1. bixbyite In2O3 in Ia-3, Mo on In's site next to interstitial O, charge 0, spin 1/2, on the In site with 6 O at a mean 2.19 Å, about C1 symmetry, nucleus: In with 6 O at 2.13 to 2.31 Å, 3.31 Å from the atom with the most spin: HSE06 hybrid DFT C$_Q$(¹¹⁵In) 187 MHz, asymmetry parameter η 0.07, Voronoi spin population of the atom 0.009 electrons, PAW-sphere s spin population of the atom 0.007 electrons, p contribution to the site's PAW-sphere spin magnetisation 0.004 electrons, d-orbital spin population in the atom's PAW sphere 0.001 electrons